We ran HISS on Al at the Ga site near the interface of pseudomorphic Al0.25Ga0.75N on a GaN(0001) substrate (1.6 Å into the GaN from interface 2, the N face, (000-1), of GaN against Al0.25Ga0.75N, at a site bonded to 4 N, Fermi level at the VBM of GaN, against fcc Al and α-Ga) (remark: one site in one model; a hybrid's energy for a metal is a doubtful reference; not checked against measurements) and found that its ΔH_f (q = 0) is -1.94 eV.